With BLYP, we obtain for NbWMoSi6 (I4mm) a density of states within about 0.4 eV of the Fermi level of 0.227 states/eV per atom.
With PBE+D3(BJ), we obtain for TaW3S4Se4 (P3m1) a density of states within about 0.4 eV of the Fermi level of 0.184 states/eV per atom.